Calculated properties

| Formula | Symmetry | Case | Functional | Remark | Result |
|---|---|---|---|---|---|
| Ge substituting for Ta in amorphous TaN | - | mean of the per-site values | RPBE on r²SCAN geometries | not checked against measurements; a learned potential made the glass; some hops don't start from their lowest state; some hops end in hardly any well; the glass settled further at some sites; sites were chosen for an easy hop of the host's atom | barrier to hop into a neighbouring Ta vacancy 0.37 eV |
| amorphous In-Ga-Zn oxide (In:Ga:Zn = 1:3:2) | - | O atom (of those within 4 Å) whose 1s level changes most at an O vacancy (charge 0) | LAK ΔSCF on r²SCAN geometries | not checked against measurements; a learned potential made the glass | core-level O 1s binding-energy shift (relative to its element's mean in the defect-free film, mean over the 3 sites where it's bonded to 1 In and 2 Ga) 0.39 eV; core-level O 1s binding-energy shift (relative to its element's mean in the defect-free film, mean over the 3 sites where it's bonded to 1 In, 2 Ga and 1 Zn) 0.49 eV |
| hydroxylated (101) surface of α-cristobalite SiO2, 4.9 OH nm⁻², all single silanols | - | reaction O-Hf(C5H5)(NMe2)2* + H → O-Hf(C5H5)(NMe2)(NMeCH2)* + H2 (hydrogen abstraction by a radical; following O-H* + HfCp(NMe2)3 → O-Hf(C5H5)(NMe2)2* + HNMe2; the grafted Hf is bonded to one O of the surface), A = 1.63 nm² per surface cell | r²SCAN+rVV10 | - | Bader charge of the reacting C atom at the transition state 0.39 e |
| reaction Ru(EtCp)(dmpd)* → Ru(CH3C(CH2)CC(CH2)CH3)(EtCp)* + H* on Ru(10-11) | - | dmpd: 2,4-dimethylpentadienyl | harmonic transition-state theory on rev-vdW-DF2 | this method missed its lab check on barriers | log10 of the forward rate constant in s⁻¹ (200 °C) 6.5; log10 of the forward rate constant in s⁻¹ (300 °C) 7.9; log10 of the forward rate constant in s⁻¹ (400 °C) 8.9; log10 of the backward rate constant in s⁻¹ (300 °C, per site at unit coverages) -20.7; log10 of the reaction probability per collision from the gas (300 °C) 0.0 |
| the gas-phase dissociation GeMe(CF3)⁺ → GeMe + CF3⁺ | - | - | ωB97M-V//ωB97X-D3(BJ) | not checked against measurements | dissociation energy at 0 K 2.90 eV |
| Mo(110), with half a layer of O in threefold hollows (2×1) | - | surface Mo atom (bonded to 2 O and 10 Mo, and to Br of the adsorbate; 1.1 Å below the adsorbate-free surface's top heavy atom) beside reacted HBr (split into Br (on Mo) and H (on Mo)), coverage 0.89 per nm² | r²SCAN ΔSCF on r²SCAN+rVV10 geometries | other products may be lower | core-level Mo 3d5/2 binding energy (from the Fermi level, calibrated to one measured line) 228.33 eV; core-level Mo 3d5/2 binding-energy shift (relative to the substrate's own line) 0.43 eV; initial-state part of the Mo 3d5/2 shift (relative to the substrate's own line) 0.55 eV; final-state (screening) part of the Mo 3d5/2 shift (relative to the substrate's own line) -0.12 eV |
| Si (Fd-3m) substitutionally doped with 1.5×10²¹ cm⁻³ Sn (3.12 at.%) | - | periodic neutral impurities, r2SCAN lattice of the undoped host, spin-orbit coupling neglected | LAK on r²SCAN geometries | not checked against measurements | shift of the valence band edge on doping (aligned at the host's cores) 0.078 eV; spectral weight kept by the valence band edge 95 %; share of the valence band edge on Sn 8.7 %; shift of the conduction band edge on doping (aligned at the host's cores) 0.003 eV; spectral weight kept by the conduction band edge 98 %; share of the conduction band edge on Sn 4.8 % |
| am-InGaZnO4 | - | In atom (bonded to 5 O; to 6 O without the defect; 2.15 Å from the defect) at an O vacancy (charge +2; the missing O was bonded to 3 In and 1 Ga; nearest metals In at 2.2 Å, Ga at 2.4 Å, In at 2.4 Å, In at 2.6 Å and Ga at 3.4 Å) | LAK on r²SCAN geometries | such values missed their lab check, which had only other elements; a learned potential made the glass | quadrupole coupling C_Q of ¹¹⁵In 226 MHz |
| interstitial O2 molecule in a-InZnO with In:Zn = 5:1 | - | adjacent to a void, where the charge 0 state is a triplet O2 molecule with no metal bound to either O | HSE | a learned potential made the glass; not checked against measurements, and a related check on crystals missed; one site in one model | effective correlation energy U 0.11 eV |
| W (110), bare | - | H2O adsorbed on a full inhibitor layer of acetylacetone (enol) (bound by Hacac → C5H7O2* + ½ H2; 2.7 per nm²), A = 1.48 nm² per cell | rev-vdW-DF2//r²SCAN+rVV10 | r2SCAN+rVV10 missed its lab check on layers' densities and losses | molecular adsorption energy (negative if bound) -0.30 eV |
| dissociative electron ionisation of an isolated SiH(OH)2 molecule giving neutral Si(OH)2, H⁺ and 2 outgoing electrons | - | - | CCSD(T)//ωB97X-D3(BJ) | not checked against measurements | thermochemical threshold energy at 0 K 15.30 eV |
| HCHO on β-Si3N4(0001) with surface coverages of 6.0 NH2/nm² and 6.0 NH/nm² | - | coverage 0.67 per nm², reacted: CH4NO (with NH2 from the surface, on Si) | HSE06-D3//r²SCAN+rVV10 | not checked against measurements; other products may be lower | reactive adsorption energy from the gas (negative if exothermic) -1.31 eV |
| elementary step CNH* → NH* + C* on Al3Ti(110) with Al termination | - | - | harmonic transition-state theory on RPBE//rev-vdW-DF2 | - | log10 of the forward rate constant in s⁻¹ (200 °C) 6.4; log10 of the forward rate constant in s⁻¹ (300 °C) 7.6; log10 of the forward rate constant in s⁻¹ (400 °C) 8.4; log10 of the backward rate constant in s⁻¹ (300 °C, per site at unit coverages) 1.4 |
| adsorbed CNH on Cu(111) | - | - | rev-vdW-DF2 | - | net Bader charge on the adsorbate -0.28 e; work function change on adsorption (one adsorbate per 0.9 nm²) -0.55 eV; highest harmonic wavenumber of the adsorbate 3477 cm-1 |
| peroxide defect (q = +2) formed by hole self-trapping in amorphous In-Zn oxide with In:Zn = 1:5 | - | on atoms near (within a few Å of) an O site of the highest valence state, which started with Zn bonds of 1.94, 1.99, 2.03 and 2.06 Å | r²SCAN | a learned potential made the glass; not checked against measurements, and a related check on crystals missed; one site in one model; includes a lasting rearrangement of the glass; the holes would rather be in the valence band | transition level below conduction band (+2/0) 1.43 eV; transition level above valence band (+2/0) -0.39 eV |
| vacant O site near the boundary between non-crystalline Al2O3 and non-crystalline SiO2 | - | 2.1 Å from interface 1 in a-Al2O3, coordinated by 3 Al | r²SCAN | one site in one model; a metastable level in HSE06; the same calculation in HSE06 missed its lab check | transition level above valence band of amorphous Al2O3 (+1/0) 2.51 eV |
| amorphous 10:1:1 indium-gallium-zinc oxide | - | O atom (bonded to 3 In; 3.64 Å from the defect) at an O vacancy (charge 0; the missing O was bonded to 4 In; nearest metals In at 2.0 Å, In at 2.0 Å, In at 2.5 Å, In at 3.0 Å and Zn at 3.4 Å) | r²SCAN | not checked against measurements; a learned potential made the glass; it may ionize in a larger cell; with the core hole its sign may differ | initial-state O 1s binding-energy shift (relative to its element's mean in the defect-free film) -0.23 eV; initial-state O 1s binding-energy shift (relative to the same atom without the defect) -0.24 eV |
| bare a-HfO2 | - | surface Hf atom (bonded to 7 O; 2.2 Å below the surface's top heavy atom; one of 2 alike) | HSE06 ΔSCF on r²SCAN+rVV10 geometries | its lab check passed, but had no case like this; one small patch, and a learned potential made the glass; less sure for a transition metal in a compound | core-level Hf 4f7/2 binding-energy shift (relative to the substrate's own line) 0.26 eV |
| layered hexagonal phase of GaN with a scandium cation fraction of 8.33%, constrained to stay flat | - | epitaxially strained to the (0001) plane of the wurtzite phase at 0% biaxial strain, single Ga44Sc4N48 SQS | LDA | not checked against measurements | lattice constant a 3.180 Å; lattice constant c 4.966 Å |
| unimolecular decomposition of the free BS cation to S + B⁺ | - | - | ωB97M-V//ωB97X-D3(BJ) | not checked against measurements | dissociation energy at 0 K 2.93 eV |
| 3C-CSi | F-43m | W hopping between interstitial positions, path: the lowest for long-range travel, charge +1 | HSE | not checked against measurements | lowest principal value of the saddle's elastic dipole less the ground state's orientation average (positive if it expands the crystal) -7.5 eV; middle principal value of the saddle's elastic dipole less the ground state's orientation average (positive if it expands the crystal) -5.5 eV; highest principal value of the saddle's elastic dipole less the ground state's orientation average (positive if it expands the crystal) 0.8 eV |
| amorphous ZrO2 | - | one Kr atom, at one cell's lowest site, centred 2.2 Å from the nearest atom of the undisturbed glass, closest contact Kr to O 2.64 Å | PBE0-D3(BJ) on r²SCAN+rVV10 geometries | not checked against measurements; a learned potential made the glass | solution energy (from the free gas, negative if bound) 1.71 eV |
| gas-phase dissociative attachment (e + B(NH2) → NH2 + B⁻) | - | - | ωB97M-V//ωB97X-D3(BJ) | not checked against measurements | thermochemical threshold energy at 0 K 5.38 eV |
| monoclinic (P21/c) ZrO2 with Al on 12.5% of the cation sites and F on 6.25% of the anion sites | - | stress-free, one quasi-random Zr28Al4O60F4 cell | r²SCAN+rVV10 | not checked against measurements | mean optical permittivity 4.56 |